When Eu2NiRh (No. 38) is calculated with r²SCAN+U, the total-energy difference between valence configurations (trivalent minus divalent) is 0.35 eV per ion and the volume contraction on going from the divalent to the trivalent state is 14.9 %.